With DFT (r2SCAN), we obtain for VCoSi (vanadium cobalt silicide) (space group No. 11) an electronic DOS at the Fermi energy of 0.44 per eV per atom.

Calculations on FePd<sub>2</sub>Te<sub>6</sub> (iron palladium telluride) (space group No. 12) with r2SCAN+rVV10 yield an electronic DOS at the Fermi energy of 0.50 per eV per atom.